Simulation summary

| crystal | space group | case | functional | remark | result | experiment |
|---|---|---|---|---|---|---|
| cubic perovskite SrGeO3 | - | (2 1 1) slab | r²SCAN | - | surface energy 1.00 J/m² | - |
| Bi2Te3-type In2Te3 | - | - | rev-vdW-DF2 | - | energy of formation -0.24 eV per atom | In2Te3 (cubic, F-43m): formation enthalpy -191 kJ/mol, or -0.396 eV/atom |
| InAl3P4 | P-43m | - | r2SCAN+rVV10 | - | calculated band gap 2.00 eV | - |
| Lu3GaO6 | R-3 | - | r²SCAN | - | volume 12.8 Å³ per atom | - |
| chalcopyrite AgGaTe2 | - | - | r2SCAN, averaged at 300 K, over all directions | - | mean hole mass 0.41 mₑ | - |
| Ca2P2Se6 | P21/c | (011) surface | r²SCAN | - | ionization potential 5.81 eV | - |
| ScVO3 | Pnma, No. 62 | - | HSE06 | without scattering by spins | lattice thermal conductivity along a at 300 K by the Boltzmann equation in HSE06 5.38 W/(m K); lattice thermal conductivity along b at 300 K by the Boltzmann equation in HSE06 4.12 W/(m K); lattice thermal conductivity along c at 300 K by the Boltzmann equation in HSE06 4.28 W/(m K); mean lattice thermal conductivity with one isotope of each element at 300 K by the Boltzmann equation in HSE06 4.61 W/(m K); lattice thermal conductivity in its best direction at 300 K by the Boltzmann equation in HSE06 5.38 W/(m K) | - |
| Li2GaAlTe4 | I-4 | - | HSE06 | - | volume 30.0 Å³ per atom | - |